Computed values

compound	system	method	result
gaseous ReH4	name: rhenium tetrahydride	ωB97X-D3(BJ)	Re(center)–H(ligand) distance 1.645 Å; minimum H-Re-H angle 109 degrees; widest H–Re–H angle 110 degrees
the gas-phase ligand exchange ReCl5 + AlH3 → ReHCl4 + AlH2Cl	-	ωB97X-D3(BJ)	d(Re–H) of the new bond in the first product 1.63 Å; BO_Mayer(Re–H) of the new bond in product 1 0.94; Hirshfeld charge of Re in the first product 0.43 e; Al–Cl internuclear separation for the new bond in the second-listed product 2.10 Å; second-product Mayer bond order for the newly created Al–Cl bond 1.18; Hirshfeld charge of the aluminum atom in the second product 0.52 e